Relaxed structures from a DFT study of C on As's site next to interstitial H in AlAs (F-43m)

They can include metastable forms, forms that only their symmetry keeps from distorting, and reference structures, such as a clean host or a free molecule. Many lattices were held, and may come from another functional. Learned potentials proposed many of the starting structures, and made any amorphous part.

A supercell with the defect (32 Al, 31 As, 1 C and 1 H atoms, charge -2), relaxed in r2SCAN:
65
Lattice="0 0 11.3573 0 11.3574 0 -11.3574 0 0" pbc="T T T"
Al -5.655 0.057 0.02
Al -0.046 5.691 0.007
Al -2.854 8.518 0.008
As -4.184 1.542 1.299
As -4.293 7.029 1.347
As -9.96 1.427 1.414
As -7.051 4.271 1.36
As -1.477 4.273 1.413
As -9.922 7.099 1.419
As -7.082 9.949 1.416
As -1.437 9.95 1.427
Al -8.518 0.007 2.835
Al -2.887 0.054 2.788
Al -5.655 2.82 2.783
Al -0.038 2.859 2.825
Al -8.475 5.672 2.817
Al -2.859 5.688 2.838
Al -5.667 8.488 2.816
Al -0.004 8.519 2.834
As -1.438 1.415 4.249
As -7.082 1.425 4.25
As -9.921 4.259 4.257
As -4.287 4.26 4.259
As -7.077 7.086 4.277
As -1.435 7.109 4.261
As -9.936 9.938 4.26
As -4.253 9.935 4.264
Al -5.667 0.024 5.711
Al -0.005 0.007 5.678
Al -8.476 2.847 5.705
Al -2.854 2.834 5.68
Al -5.646 5.692 5.748
Al -0.032 5.664 5.687
Al -8.512 8.512 5.686
Al -2.875 8.461 5.737
As -9.922 1.421 7.098
As -1.47 4.254 7.097
As -9.956 7.094 7.103
As -7.077 9.921 7.113
As -1.434 9.936 7.089
As -4.293 1.494 7.169
As -7.047 4.243 7.163
As -4.161 6.967 7.231
Al -8.475 0.024 8.527
Al -2.859 0.002 8.51
Al -0.046 2.833 8.506
Al -8.512 5.673 8.525
Al -5.645 8.45 8.505
Al -0.032 8.511 8.533
Al -5.478 3.091 8.782
Al -2.903 5.248 8.95
As -1.478 1.427 9.925
As -7.051 1.481 9.928
As -9.969 4.262 9.936
C -4.376 4.258 9.94
H -1.802 4.266 9.931
As -1.47 7.102 9.943
As -9.921 9.94 9.938
As -4.287 9.939 9.938
As -7.047 7.035 9.955
Al -2.911 3.267 10.931
Al -5.477 5.416 11.106
Al -0.037 0.015 11.338
Al -8.518 2.846 11.352
Al -8.476 8.493 11.351

A supercell with the defect (32 Al, 31 As, 1 C and 1 H atoms, charge -2), relaxed in HSE06:
65
Lattice="0 0 11.3573 0 11.3574 0 -11.3574 0 0" pbc="T T T"
Al -5.656 0.058 0.022
Al -0.055 5.686 0.001
Al -2.855 8.519 0.008
As -4.182 1.544 1.297
As -4.293 7.028 1.346
As -9.959 1.427 1.414
As -7.049 4.271 1.356
As -1.481 4.27 1.413
As -9.927 7.096 1.413
As -7.084 9.947 1.415
As -1.438 9.95 1.429
Al -8.518 0.006 2.835
Al -2.89 0.053 2.788
Al -5.656 2.819 2.783
Al -0.037 2.858 2.826
Al -8.477 5.671 2.812
Al -2.86 5.688 2.84
Al -5.668 8.487 2.816
Al -0.003 8.518 2.832
As -1.439 1.413 4.249
As -7.083 1.426 4.25
As -9.921 4.259 4.257
As -4.288 4.259 4.259
As -7.078 7.085 4.275
As -1.435 7.11 4.262
As -9.937 9.938 4.26
As -4.255 9.934 4.265
Al -5.669 0.025 5.712
Al -0.004 0.008 5.68
Al -8.477 2.847 5.707
Al -2.855 2.833 5.68
Al -5.646 5.693 5.749
Al -0.031 5.666 5.685
Al -8.512 8.512 5.685
Al -2.878 8.461 5.737
As -9.928 1.427 7.102
As -1.474 4.259 7.095
As -9.955 7.095 7.103
As -7.079 9.922 7.113
As -1.436 9.937 7.088
As -4.294 1.494 7.17
As -7.044 4.241 7.165
As -4.16 6.965 7.232
Al -8.477 0.028 8.526
Al -2.86 0.001 8.511
Al -0.056 2.84 8.512
Al -8.511 5.673 8.525
Al -5.646 8.449 8.504
Al -0.032 8.512 8.532
Al -5.47 3.093 8.784
Al -2.899 5.249 8.95
As -1.481 1.427 9.929
As -7.049 1.484 9.926
As -9.969 4.262 9.935
C -4.366 4.258 9.941
H -1.772 4.268 9.934
As -1.474 7.103 9.94
As -9.921 9.941 9.938
As -4.289 9.939 9.939
As -7.044 7.033 9.956
Al -2.908 3.265 10.934
Al -5.47 5.415 11.105
Al -0.037 0.014 11.34
Al -8.517 2.846 11.351
Al -8.477 8.49 11.351

A supercell with the defect (32 Al, 31 As, 1 C and 1 H atoms, charge -2), relaxed in PBEsol:
65
Lattice="0 0 11.3573 0 11.3574 0 -11.3574 0 0" pbc="T T T"
Al -5.659 0.061 0.022
Al -2.857 8.522 0.008
As -4.177 1.555 1.287
As -4.298 7.027 1.343
As -9.959 1.43 1.411
As -7.048 4.277 1.353
As -1.489 4.267 1.415
As -9.936 7.091 1.406
As -7.082 9.948 1.418
As -1.44 9.952 1.428
Al -8.52 0.008 2.834
Al -2.894 0.055 2.786
Al -5.659 2.819 2.781
Al -0.036 2.861 2.827
Al -8.478 5.676 2.81
Al -2.864 5.69 2.843
Al -5.667 8.486 2.819
Al -0.002 8.519 2.829
As -1.44 1.412 4.245
As -7.082 1.424 4.251
As -9.916 4.259 4.257
As -4.294 4.26 4.259
As -7.076 7.083 4.279
As -1.435 7.112 4.259
As -9.937 9.938 4.26
As -4.251 9.93 4.269
Al -5.667 0.022 5.713
Al -0.003 0.011 5.678
Al -8.476 2.844 5.71
Al -2.857 2.832 5.676
Al -0.028 5.667 5.681
Al -8.511 8.513 5.686
Al -2.875 8.454 5.743
Al -5.644 5.692 5.756
As -9.937 1.433 7.107
As -1.48 4.267 7.089
As -9.952 7.094 7.105
As -7.076 9.918 7.116
As -1.435 9.939 7.085
As -4.298 1.499 7.171
As -7.039 4.233 7.171
As -4.143 6.949 7.248
Al -8.478 0.03 8.523
Al -0.07 2.849 8.516
Al -8.506 5.672 8.527
Al -5.643 8.442 8.505
Al -0.029 8.517 8.531
Al -2.864 11.355 8.508
Al -5.465 3.09 8.788
Al -2.897 5.251 8.946
As -1.488 1.425 9.931
As -7.049 1.487 9.921
As -9.974 4.266 9.932
C -4.357 4.255 9.942
H -1.737 4.266 9.933
As -1.48 7.109 9.93
As -9.916 9.941 9.939
As -4.294 9.94 9.938
As -7.038 7.028 9.966
Al -2.912 3.253 10.944
Al -5.464 5.41 11.108
Al -0.036 0.013 11.338
Al -8.519 2.851 11.347
Al -0.07 5.682 11.349
Al -8.476 8.488 11.354

A supercell with the defect (32 Al, 31 As, 1 C and 1 H atoms, charge -2), relaxed in RPBE:
65
Lattice="0 0 11.3573 0 11.3574 0 -11.3574 0 0" pbc="T T T"
Al -5.656 0.062 0.022
Al -2.858 8.521 0.008
As -4.171 1.557 1.284
As -4.299 7.026 1.343
As -9.959 1.429 1.411
As -7.049 4.276 1.356
As -1.486 4.265 1.417
As -9.932 7.093 1.408
As -7.079 9.95 1.418
As -1.44 9.951 1.429
Al -8.52 0.008 2.834
Al -2.896 0.055 2.785
Al -5.656 2.818 2.779
Al -0.036 2.859 2.828
Al -8.477 5.676 2.812
Al -2.864 5.69 2.843
Al -5.666 8.486 2.818
Al -0.002 8.519 2.829
As -7.079 1.423 4.249
As -1.44 1.411 4.247
As -9.916 4.259 4.257
As -4.293 4.26 4.259
As -7.075 7.084 4.281
As -1.435 7.113 4.259
As -9.937 9.938 4.26
As -4.251 9.93 4.269
Al -5.667 0.022 5.713
Al -0.002 0.011 5.679
Al -8.475 2.844 5.707
Al -2.857 2.832 5.676
Al -0.028 5.668 5.68
Al -8.512 8.513 5.686
Al -2.878 8.454 5.744
Al -5.644 5.694 5.756
As -9.933 1.432 7.105
As -1.478 4.268 7.088
As -9.953 7.093 7.104
As -7.076 9.918 7.116
As -1.435 9.938 7.085
As -4.299 1.498 7.171
As -7.041 4.233 7.169
As -4.142 6.947 7.25
Al -8.478 0.029 8.524
Al -0.067 2.845 8.514
Al -8.507 5.673 8.526
Al -5.644 8.441 8.504
Al -0.028 8.517 8.53
Al -2.864 11.355 8.508
Al -5.469 3.09 8.786
Al -2.898 5.249 8.948
As -1.487 1.423 9.932
As -7.049 1.486 9.922
As -9.972 4.265 9.932
C -4.364 4.256 9.942
H -1.756 4.265 9.933
As -1.479 7.109 9.93
As -9.917 9.941 9.939
As -4.294 9.939 9.938
As -7.04 7.029 9.965
Al -2.911 3.257 10.941
Al -5.469 5.412 11.108
Al -0.036 0.012 11.338
Al -8.519 2.85 11.348
Al -0.066 5.684 11.352
Al -8.474 8.492 11.353
